First-principles data

We ran B2GP-PLYP-D3(BJ)//ωB97X-D3(BJ) on gaseous FeCpEt(CO)2 (name: dicarbonyl(cyclopentadienyl)(ethyl)iron) (remark: not checked against measurements; the double hybrid and the other functionals disagree; spin-contaminated) and found that its EA (adiabatic) is -0.44 eV.

When gaseous Mo(MeCp)(CO) (name: carbonyl(methylcyclopentadienyl)molybdenum) is calculated with PBE0-D3(BJ)//ωB97X-D3(BJ) (remark: a ground state's spin is unsure), the EA (adiabatic) is 0.74 eV.

When gaseous Ti(OMe)3(AsH3) (name: (arsine)trimethoxotitanium) is calculated with ωB97M-V//ωB97X-D3(BJ) (remark: not checked against measurements; a ground state's spin is unsure), the EA (adiabatic) is 0.30 eV.

We ran r2SCAN-D4//ωB97X-D3(BJ) on gaseous AsMe2(OtBu) (name: (tert-butoxy)dimethylarsine) (remark: not checked against measurements; the ion is at best metastable) and found that its EA (adiabatic) is -0.42 eV and its vertical detachment energy (VDE) of the anion is 1.13 eV.

When gaseous Mn(CF3)(CO)5 (name: pentacarbonyl(trifluoromethyl)manganese) is calculated with B2GP-PLYP-D3(BJ)//ωB97X-D3(BJ) (remark: not checked against measurements), the adiabatic EA (anion relaxes to weakly associated fragments) is 1.40 eV and the vertical detachment energy of the anion (weakly bound fragments) is 3.44 eV.

When gaseous MoCl2(NCMe)2 (name: bis(acetonitrile)dichloromolybdenum) is calculated with B2GP-PLYP-D3(BJ)//ωB97X-D3(BJ) (remark: not checked against measurements; the ion may have a lower form), the adiabatic EA (anion rearranges during geometry optimization) is 2.04 eV.

When gaseous VH(NHMe)3 (name: hydridotris(methylamido)vanadium) is calculated with CCSD(T)//ωB97X-D3(BJ) (remark: not checked against measurements), the EA (adiabatic) is 0.71 eV.

When gaseous RuO4 (name: ruthenium tetroxide) is calculated with CCSD(T)//ωB97X-D3(BJ) (remark: not checked against measurements; this method's vertical and adiabatic electronic energies are in an impossible order, so at least one is poor), the EA (adiabatic) is 2.82 eV.

We ran B2GP-PLYP-D3(BJ)//ωB97X-D3(BJ) on gaseous Ni(CO)2 (name: dicarbonylnickel) (remark: this method's mean absolute error is over its lab check's limit; the double hybrid and the other functionals disagree; spin-contaminated) and found that its EA (adiabatic) is -1.30 eV.

We ran ωB97M-V//ωB97X-D3(BJ) on gaseous Mg(EtCp)(OH) (name: (ethylcyclopentadienyl)(hydroxo)magnesium) (remark: not checked against measurements; the ion is at best metastable) and found that its EA (adiabatic) is -0.01 eV and its vertical detachment energy (VDE) of the anion is 0.57 eV.

We ran CCSD(T)//ωB97X-D3(BJ) on gaseous Fe(allyl)2 (name: bis(allyl)iron) (remark: not checked against measurements; a ground state's spin is unsure) and found that its EA (adiabatic) is 0.31 eV and its vertical detachment energy (VDE) of the anion is 1.41 eV.

When gaseous Ta(O)H (name: hydridooxotantalum) is calculated with r2SCAN-D4//ωB97X-D3(BJ) (remark: not checked against measurements; a ground state's spin is unsure; lacks much of the ion's spin-orbit lowering), the EA (adiabatic) is 1.19 eV.

When gaseous Hf(O)H2 (name: dihydridooxohafnium) is calculated with CCSD(T)//ωB97X-D3(BJ), the EA (adiabatic) is 1.49 eV.

We ran PBE0-D3(BJ)//ωB97X-D3(BJ) on gaseous Mo(iPrCp)2 (name: bis(isopropylcyclopentadienyl)molybdenum) and found that its EA (adiabatic) is 0.53 eV.

When gaseous VCl2(NiPr2) (name: dichloro(diisopropylamido)vanadium) is calculated with ωB97M-V//ωB97X-D3(BJ) (remark: not checked against measurements), the EA (adiabatic) is 1.81 eV.